Th4O4SeS3 (I4mm) by DFT (r2SCAN) => calculated VBM–CBM gap 1.46 eV
O4 Ru1 Ti1, slab cut parallel to the (010) plane, thickness ≈ 13 Å, indexed as {110} in the underlying tetragonal cell by WC => average DOS within approximately ±0.2 eV of the Fermi level 0.541 states/eV per atom, spin polarisation in the vicinity of the Fermi level -13.08 %, largest single-site spin moment (m_max) 0.508 μB